r²SCAN+rVV10 run on CaGa₂Te₄ (I4̄) finished: E_form = -0.8 eV/atom
DFT (PBE) run on Na2CrCl4 (Pbam) finished: E_form = -1.4 eV/atom
DFT (r2SCAN) run on LuMnFe₂ (R3m) finished: E_form = 0.0 eV/atom
DFT (r2SCAN) run on CeRe4B4 (P42/nmc) finished: E_form = -0.3 eV/atom
r²SCAN+U run on LuNbO₄ (lutetium orthoniobate) (P4/nbm) finished: E_form = -3.5 eV/atom
r²SCAN+rVV10 run on K2CuRhBr6 (Fm-3m) finished: E_form = -1.0 eV/atom
r²SCAN+rVV10 run on Zr₄SiTe₂Cl₂ (I4/mmm) finished: E_form = -1.2 eV/atom
DFT (r2SCAN) run on NaNi₃AlO₅ (P2/m) finished: E_form = -1.8 eV/atom